| Crystal | Theory | Remark | Barrier height Φ_Bn [eV] | Barrier height Φ_Bp [eV] |
|---|---|---|---|---|
| LaRu2 on In2AsP(110) | r2SCAN with HSE06 band edges | this method failed its lab check | -0.29 | 1.04 |